Simulation summary

Nb6Mn4AgPd (space group I4/mmm)
functional: rSCAN
density of electronic states g(E) within roughly 0.4 eV on either side of the Fermi level: 0.647 states/eV per atom

Fe2Ta2TeSe5 (space group Pm, #6)
functional: HSE06+D3(BJ)
remark: not the ground state
density of electronic states g(E) within roughly 0.4 eV on either side of the Fermi level: 0.111 states/eV per atom
spin polarization around the Fermi energy: -27.59 %
maximum local spin moment: 3.146 μB
enthalpy of mixing ΔH_mix from the P21/m end members FeTaTe3 and FeTaSe3: -0.604 meV per atom

Hg4BiSb7 (space group P3m1, #156)
functional: PBEsol
density of electronic states g(E) within roughly 0.4 eV on either side of the Fermi level: 0.357 states/eV per atom
highest Gamma-point phonon wavenumber of the calculated cell: 143.4 cm-1
enthalpy of mixing ΔH_mix from the P-3m1 end members HgSb2 and HgBi2: 1.454 meV per atom

TaRu3Al2 (space group P4/mmm, #123)
functional: LDA
density of electronic states g(E) within roughly 0.4 eV on either side of the Fermi level: 0.418 states/eV per atom